First-principles data

compound & space group & method & remark & maximum zone-center phonon frequency (no LO-TO splitting) [cm-1] \\
\hline
CsHgBiF6 & P312 & HISS & without LO-TO splitting & 434 \\
CsNbO$_3$ (cesium niobium oxide) & R3m, #160 & DFT-HSE06 & without LO-TO splitting & 723 \\